[PET-MAD-S 1.6 (machine-learned potential)] Ag4CuAl5 (P-6m2), +3.38% shear strain between [11-20] and [0001]: energy relative to the unstrained cell = 1.723 meV/atom, shear stress = 1.022 GPa
[rigid-ion Morse (force field)] Ba2SnTiO6 (Fm-3m), -2% uniaxial strain along [110]: energy relative to the unstrained cell = 4.126 meV/atom, uniaxial stress, positive in tension = -4.981 GPa
[GFN1-xTB (tight binding)] GeSi7 (Amm2), +1% biaxial strain in the (100) plane: energy relative to the unstrained cell = 2.267 meV/atom, mean in-plane stress, positive in tension = 1.611 GPa
[rigid-ion Morse (force field)] BaSrTi2O6 (Fm-3m), +0.75% biaxial strain in the (111) plane: energy relative to the unstrained cell = 1.621 meV/atom, mean in-plane stress, positive in tension = 2.743 GPa
[PBE] Ni2Cu3 (C2/m), +1.5% biaxial strain in the (100) plane: energy relative to the unstrained cell = 4.266 meV/atom, mean in-plane stress, positive in tension = 3.879 GPa
[PBEsol] alpha-MgSO4, +0.8% uniaxial strain along [010]: energy relative to the unstrained cell = 0.153 meV/atom, uniaxial stress, positive in tension = 0.933 GPa
[PBE] GeSi2O6 (C222), +2% uniaxial strain along [001]: energy relative to the unstrained cell = 1.426 meV/atom, uniaxial stress, positive in tension = 1.583 GPa
[PBEsol] PbZrO3 (Amm2), +0.75% uniaxial strain along [010]: energy relative to the unstrained cell = 0.409 meV/atom, uniaxial stress, positive in tension = 1.344 GPa
[MACE-MPA-0 (machine-learned potential)] CdZn5S6 (R3m), +1% uniaxial strain along [0001]: energy relative to the unstrained cell = 0.712 meV/atom, uniaxial stress, positive in tension = 1.082 GPa
[SevenNet-l3i5 (machine-learned potential)] Zr3Si5C8 (P3m1), +2% uniaxial strain along [0001]: energy relative to the unstrained cell = 3.709 meV/atom, uniaxial stress, positive in tension = 4.632 GPa
[revPBE] orthorhombic KNbO3, -0.75% biaxial strain in the (100) plane (remark: doubtful: it includes the strain energy of another functional's geometry): energy relative to the unstrained cell = 8.612 meV/atom
[PET-OMAD-S+D3(BJ) (machine-learned potential)] ZrPtS4 (P2/m), -1.5% biaxial strain in the (100) plane: energy relative to the unstrained cell = 3.454 meV/atom, mean in-plane stress, positive in tension = -2.079 GPa
[LDA] Mg2SSe (P-4m2), -0.8% uniaxial strain along [001]: energy relative to the unstrained cell = 0.120 meV/atom, uniaxial stress, positive in tension = -0.198 GPa
[PBEsol] Sc2GaAlO6 (P-6m2), +2.4% uniaxial strain along [11-20], other dimensions held: energy relative to the unstrained cell = 5.309 meV/atom, uniaxial stress, positive in tension = 7.086 GPa
[GFN1-xTB (tight binding)] SnGe (F-43m), +0.75% shear strain between [110] and [001]: energy relative to the unstrained cell = 0.112 meV/atom, shear stress = 0.184 GPa
[PBE+D3(BJ)] tetradymite-type Sb2SeTe2, -0.8% biaxial strain in the (0001) plane: energy relative to the unstrained cell = 0.973 meV/atom, mean in-plane stress, positive in tension = -0.648 GPa